Calculations on Ag_Si in 4H-carborundum (4H polytype, charge -1, spin 1, on the hexagonal site of Si, about C3v symmetry, nucleus: Si with 4 C at 1.81 to 1.90 Å, 3.31 Å from the atom with the most spin, mean of 3 alike) with PBEsol on HSE06 geometries (remark: the isotropic part lacks core polarization) yield a ²⁹Si Fermi contact term of -4.47 MHz and an anisotropic ²⁹Si hyperfine constant b (A∥ = a + 2b) of -0.53 MHz.